DFT results

## IrPt5Sn2 (space group No. 107)
DFT-r2SCAN results
magnetic moment per atom: 0.0 μ_B/atom

## Li2HfBr6 (space group No. 148)
r2SCAN+rVV10 results
magnetic moment per atom: 0.0 μ_B/atom

## LaPt (space group No. 63)
DFT-r2SCAN results
magnetic moment per atom: 0.0 μ_B/atom

## Ra3BiBO3 (space group Pmn21)
r2SCAN+rVV10 results
magnetic moment per atom: 0.0 μ_B/atom

## ThCuAsO (space group No. 129)
HSE06+D3 results
magnetic moment per atom: 0.0 μ_B/atom

## monoclinic arsenic selenide (space group No. 14)
r2SCAN+rVV10 results
magnetic moment per atom: 0.0 μ_B/atom

## Nb3GeN (space group No. 63)
DFT-r2SCAN results
magnetic moment per atom: 0.0 μ_B/atom

## La3MgAlS7 (space group No. 173)
DFT-r2SCAN results
magnetic moment per atom: 0.0 μ_B/atom

## RbNaB2O4 (space group No. 155)
DFT-r2SCAN results
magnetic moment per atom: 0.0 μ_B/atom

## TlScF4 (space group No. 15)
r2SCAN+rVV10 results
magnetic moment per atom: 0.0 μ_B/atom

## BaPd2Si (space group No. 62)
DFT-PBEsol results
magnetic moment per atom: 0.0 μ_B/atom

## RhCu6Au (space group No. 71)
DFT-r2SCAN results
magnetic moment per atom: 0.0 μ_B/atom

## antiperovskite La3AlN
DFT-r2SCAN results
magnetic moment per atom: 0.0 μ_B/atom

## Sr2AgO2Cl (space group No. 166)
DFT-r2SCAN results
magnetic moment per atom: 0.0 μ_B/atom

## ytterbium nickel borocarbide (space group No. 139)
DFT-r2SCAN results
magnetic moment per atom: 0.0 μ_B/atom

## ilmenite-type potassium metaantimonate
DFT-r2SCAN results
magnetic moment per atom: 0.0 μ_B/atom

## tiemannite (mercury selenide)
DFT-r2SCAN results
magnetic moment per atom: 0.0 μ_B/atom

## Cs2SrF4 (space group No. 139)
r2SCAN+rVV10 results
magnetic moment per atom: 0.0 μ_B/atom

## diopside (calcium magnesium metasilicate) (space group No. 15)
DFT-r2SCAN results
magnetic moment per atom: 0.0 μ_B/atom

## SrLaAl4 (space group No. 51)
DFT-r2SCAN results
magnetic moment per atom: 0.1 μ_B/atom

## LiTh4Sb2Te3 (space group P-3m1)
r2SCAN+rVV10 results
magnetic moment per atom: 0.0 μ_B/atom

## AcPt3S4 (space group No. 223)
r2SCAN+rVV10 results
magnetic moment per atom: 0.0 μ_B/atom

## bismuth tellurochloride (space group No. 186)
rev-vdW-DF2 results
magnetic moment per atom: 0.0 μ_B/atom

## Ti4As5 (space group P-3m1)
DFT-r2SCAN results
magnetic moment per atom: 0.0 μ_B/atom